HISS predicts that HfTiMo2W2O18 (space group I4mm) (remark: doubtful: it includes the strain energy of another functional's geometry) has an energy of mixing from TiMoWO9 and HfMoWO9 in the P4mm structure of -55.40 meV/atom.